Q: What does r²SCAN+rVV10 give for the etch step *Ru + *O → RuO(g) (the Ru is an adatom, and takes O from the terrace) on (0001) surface of ruthenium carrying 1.0 O per nm² on the terrace (1.01 nm² cell) (remark: not checked against measurements; its electronic state is in doubt)?
A: The reaction energy (to the adsorbed product in its lowest form found) is 0.18 eV.

Q: What does optB88-vdW//r²SCAN+rVV10 give for the reaction Ru(acac)2(CO)2 → Ru(acac)2(CO)* + CO (Ru(acac)2(CO)2 = bis(acetylacetonato)dicarbonylruthenium) at a full inhibitor layer of acetic acid (bound by AcOH + OH* → C2H3O2* + H2O; 3.4 per nm²) on amorphous SiO2 with 4.1 OH per 100 Å² of surface (1.45 nm² cell) (remark: not checked against measurements; one patch of a glass that a learned potential made; the slab has a lower form)?
A: The reaction energy (from the separated reactants to the adsorbed products) is 0.65 eV.

Q: What does RPBE//rev-vdW-DF2 give for the elementary step O2_ads → 2 O_ads at the Si-terminated Mo3Si(110) surface (remark: not checked against measurements)?
A: The reaction energy (each species adsorbed separately) is -3.40 eV.

Q: What does rev-vdW-DF2 give for the reaction CHCHC* → CHC* + CH* on Mo(110) (remark: not checked against measurements)?
A: The reaction energy (each species adsorbed separately) is -0.91 eV.

Q: What does rev-vdW-DF2 give for the splitting of surface-bound AlBr into adsorbed aluminum and bromine atoms on W(110) (remark: this method puts whole depositions too far uphill)?
A: The reaction energy (each species adsorbed separately) is -0.35 eV.

Task: estimate the RPBE//rev-vdW-DF2 result for Al–CH3CH(CH2)CH3 bond cleavage in Al(CH3CH(CH2)CH3)2Cl* giving Al(CH3CH(CH2)CH3)Cl* + CH3CH(CH2)CH3* on the Al termination of Al3Ta(110) (remark: this method puts whole depositions too far uphill; a pose with a barely broken bond is lower).
Answer: reaction energy (each species adsorbed separately) -0.18 eV

Task: estimate the HSE06-D3(BJ)//r²SCAN+rVV10 result for the reaction N-H* + Ru(EtCp)(dmpd) → N-Ru(EtCp)* + Hdmpd (Ru(EtCp)(dmpd) = (2,4-dimethylpentadienyl)(ethylcyclopentadienyl)ruthenium) at a full inhibitor layer of acetylacetone (enol) (bound by Hacac + NH2* → C5H7O2* + NH3; 3.4 per nm²), less one molecule per cell, on amorphous Si3N4 with 4.3 NH2 and 4.3 NH per nm² (1.16 nm² cell) (remark: not checked against measurements; its edge-sharing tetrahedra may be unusually reactive; one patch of a glass that a learned potential made; the separated products may be too high; the slab has a lower form).
Answer: reaction energy (from the separated reactants to the separated products) 1.75 eV

Q: What does rev-vdW-DF2 give for IrO(acac)(ads) → IrO(ads) + acac(ads) on Ir(111) (acac: acetylacetonate) (remark: this method puts whole depositions too far uphill)?
A: The reaction energy (each species adsorbed separately) is -0.57 eV.

Task: estimate the RPBE//rev-vdW-DF2 result for COOH(ads) → CO2(ads) + H(ads) on Si-terminated RhSi(011) (MnP type, axes b < a < c) (remark: not checked against measurements).
Answer: reaction energy (each species adsorbed separately) -0.26 eV

Task: estimate the rev-vdW-DF2 result for the reaction C2H6* → 2 CH3* on Al/Sc-terminated Al3Sc(111) (remark: not checked against measurements).
Answer: reaction energy (each species adsorbed separately) 0.16 eV

Task: estimate the r²SCAN+rVV10//rev-vdW-DF2 result for splitting of cyclo[CH(SiI3)CHCHCHCH]* into cyclopentadienyl* and SiI3* on C54-type TiSi2(111) with Si termination (remark: not checked against measurements; the surface itself rearranges).
Answer: reaction energy (each species adsorbed separately) -0.85 eV

Task: estimate the ωB97M-V//r²SCAN+rVV10 result for the reaction [C2F3O2]* + Hf(NMe2)4 → NMe2* + [C2F3O2]Hf(NMe2)3* (Hf(NMe2)4 = tetrakis(dimethylamido)hafnium) at a full inhibitor layer of CF3COOH (bound by CF3COOH + OH* → C2O2F3* + H2O; 4.2 per nm²), less one molecule per cell, on amorphous HfO2 with 6.7 OH per 100 Å² of surface (1.19 nm² cell) (remark: not checked against measurements; in the adsorbed product the ligand only bridges to the surface; one patch of a glass that a learned potential made).
Answer: reaction energy (from the separated reactants to the adsorbed products) -0.85 eV

Task: estimate the optB88-vdW//rev-vdW-DF2 result for CH3C(O)CHC(CH2)O* → CH2C(O)CHC(CH2)O* + H* on Rh(111) (remark: not checked against measurements).
Answer: reaction energy (each species adsorbed separately) -0.29 eV

Task: estimate the optB88-vdW//rev-vdW-DF2 result for the reaction AlCl* → Al* + Cl* on Al-terminated θ-CuAl2(001) (remark: this method puts whole depositions too far uphill).
Answer: reaction energy (each species adsorbed separately) -0.29 eV

Task: estimate the r²SCAN+rVV10 result for the reaction [C6H6N]* + SiH2I2 → I* + [C6H6N]SiH2I* at a full inhibitor layer of aniline (bound by aniline → C6H6N* + ½ H2; 4.5 per nm²), less one molecule per cell, on bare TiN(100) (1.78 nm² cell) (remark: not checked against measurements; a product has no bond to the surface, and might desorb; other bonds change too).
Answer: reaction energy (from the separated reactants to the adsorbed products) -0.45 eV

Q: What does optB88-vdW//r²SCAN+rVV10 give for the reaction NH2* + aniline → NHPh* + NH3 on Si(100)-2×1 fully covered by H–Si–Si–NH2 dimers with the same orientation along the row (1.18 nm² cell) (remark: not checked against measurements)?
A: The reaction energy (from the separated reactants to the adsorbed products) is -0.65 eV, the reaction energy (from the separated reactants to the separated products) is -0.27 eV and the desorption energy of the gaseous product is 0.38 eV.